First-principles data

| formula | symmetry | system | functional | remark | result | measured |
|---|---|---|---|---|---|---|
| lanthanum nickel silicide (LaNi3Si) | P4mm, #99 | - | MACE-MPA-0 (machine-learned potential) | - | bulk modulus K 102 GPa | - |
| lithium calcium cadmium telluride (Li2CaCd2Te4) | C2/m, #12 | - | DFT (PBEsol) | without LO-TO splitting | highest Γ-point phonon frequency 255 cm^-1 | - |
| Lu6AlGaN2 | Fm-3m | on the lattice of Sc6AlGaN2 | DFT (r2SCAN) | - | calculated band-gap energy 0.00 eV | - |
| Cs2KZrOCl5 | I4mm | - | GW (G₀W₀@HSE06) | - | calculated direct gap Eg,dir 6.975 eV | - |
| V | Fddd | - | DFT (PBEsol) | - | density of states within about 0.2 eV of the Fermi energy 1.293 states/eV per atom; mean Fermi velocity ⟨vF⟩ 4.038 10⁵ m/s | - |
| aluminum vanadium oxide (AlVO4) | P2/c, #13 | under 3 GPa pressure | DFT (PBEsol) | - | minimum optical phonon frequency ω_min at the Γ point (imaginary modes negative) 137.2 cm^-1; average electronic part of the relative permittivity 6.959; directionally averaged long-wavelength refractive index 2.638 | - |
| Al2GeSi | Cm | - | WC | - | density of states within about 0.2 eV of the Fermi energy 0.426 states/eV per atom | - |
| rubidium vanadium bromide (RbVBr3) | P63/mmc, #194 | - | hybrid DFT (HSE06) | not the ground state | highest spin magnetic moment among all atomic sites 2.599 Bohr magnetons | ordered moment = 1.53 μB (for V, neutron diffraction) |
| Sn7GeAs8Se8 | P2, #3 | under 3 GPa pressure | rVV10 | - | volume 27.2 Å^3/atom | - |
| intermetallic Sc5Pd | C2/m, #12 | - | DFT (r2SCAN) | - | D_calc 4.077 g/cm^3; average nearest-neighbor distance ⟨dNN⟩ 2.874 angstrom; a 11.18 angstrom; b-axis length 3.404 angstrom; unit cell dimension c 7.609 angstrom; conventional-cell β 111.3 degrees | - |
| CuAgBi | P63mc | - | DFT (PBEsol) | - | density of states within about 0.2 eV of the Fermi energy 0.415 states/eV per atom | - |
| SrLi2SiTe4 | I-42m | +2.4% biaxial strain in the (001) plane, other dimensions held | PBEsol+D3(BJ) | - | calculated band-gap energy 0.38 eV | - |
| TaPdS2 | R-3m | - | PET-OMat-S (machine-learned potential) | - | stiffness matrix element C44 18.11 GPa; Poisson's ratio (Voigt–Reuss–Hill average) 0.339; longitudinal wave velocity of the polycrystalline aggregate 4.256 km/s; transverse sound velocity vt of the polycrystalline aggregate 2.103 km/s; θD^el 267.7 K | - |
| TlSe-type In0.5Ga0.5Te | - | - | SCAN | doubtful: it includes the strain energy of another functional's geometry | E_f -0.30 eV per atom | - |
| yttrium boride (YB2) | I4/mmm, #139 | lattice parameters set to YC2 values | HSE03 | - | density of states within about 0.2 eV of the Fermi energy 0.405 states/eV per atom; mean Fermi velocity ⟨vF⟩ 6.670 10⁵ m/s | - |
| intermetallic TaFeRh2 | P4/mmm, #123 | - | MACE-MPA-0 (machine-learned potential) | without LO-TO splitting | highest Γ-point phonon frequency 207 cm^-1 | - |